Calculated properties

crystal  case  theory  remark  result
dissociation of adsorbed C2H2 into 2 adsorbed CH on Ru/Si-terminated CsCl-type RuSi(110)  -  rev-vdW-DF2  -  breaking C–C bond length in the transition state 1.99 Å; imaginary frequency of the transition state (magnitude, rigid slab) 550 cm⁻¹; net charge on the adsorbate at the saddle point (Bader partitioning) -1.87 e; ZPE correction to Ea,fwd -0.08 eV
amorphous Ga2O3  Ga atom (bonded to 5 O; 3.84 Å from the defect) at an O vacancy (charge +2; the missing O was bonded to 3 Ga; nearest metals Ga at 1.8 Å, Ga at 2.2 Å, Ga at 2.4 Å, Ga at 2.4 Å and Ga at 3.2 Å)  HSE06 on r2SCAN geometries  such values missed their lab check; a learned potential made the glass; includes a lasting rearrangement of the glass  gallium-71 quadrupolar coupling C_Q 5.9 MHz
pristine Ru(0001)  N atom (bonded to 2 H and C, and to Ru of the surface) of intact adsorbed aniline, θ = 0.99 nm⁻²  r2SCAN on r2SCAN+rVV10 geometries  -  ground-state Bader charge of N -1.25 e; Q_Bader of N (final state, incl. core-hole charge) -1.34 e; adsorbate Bader electron gain in the core-hole state (overstates charge transfer) 0.70
bare W(110) surface  reaction Hf(NEtMe)4 → C12H31HfN4* + H* (by C-H scission; Hf(NEtMe)4 = tetrakis(ethylmethylamido)hafnium) at a full inhibitor layer of bis(dimethylamino)dimethylsilane (bound by SiMe2(NMe2)2 → SiC4H12N* + C2H6N*; 1.3 per nm²), less one molecule per cell,, slab cell with a surface area of 1.48 nm²  r2SCAN+rVV10  -  C–H distance between the reacting atoms in the transition state 1.47 Å; H–W distance between the reacting atoms in the transition state 1.79 Å; C–W distance between the reacting atoms in the transition state 2.39 Å